Simulation summary

Q: What does DFT-LDA give for tellurium in #221 (+3.38% shear strain between [100] and [001])?
A: The mean distance to the nearest neighbour is 3.131 Å, the shortest distance from Te to its first shell of neighbours is 3.131 Å and the longest distance from Te to its first shell of neighbours is 3.131 Å.

Q: What does DFT (PBEsol) give for Pb3SnRu2O9 in #123 (+1.5% biaxial strain in the (001) plane)?
A: The strain normal to the (001) plane is -0.942 %.

Task: estimate the PBEsol+D3 result for In3P2As in #8 (Cm order with 44% unlike pairs).
Answer: volume 26.3 Å³/atom

Q: What does DFT (PBE) give for Ba2TiPbO6 in Fm-3m (remark: doubtful)?
A: The hole mass (harmonic mean over directions) is 1.236 m_e.

Task: estimate the r2SCAN meta-GGA result for Hf4CN3 in #65 (-0.5% biaxial strain in the (001) plane).
Answer: density of states within about 0.2 eV of the Fermi level 0.259 states/eV per atom

Task: estimate the WC result for a 2D form of molybdenum trioxide (-2% biaxial strain in its plane).
Answer: energy relative to the unstrained cell 8.696 meV/atom and mean in-plane stress, positive in tension -4.172 N/m

Task: estimate the HSE06 hybrid DFT result for KAuH2O2 in Pm (on the lattice of KAgH2O2).
Answer: theoretical band gap 1.38 eV

Task: estimate the vdW-DF-C09 result for Ge5S4Se6 in P-3m1 (+2.4% biaxial strain in the (0001) plane).
Answer: volume 21.2 Å³/atom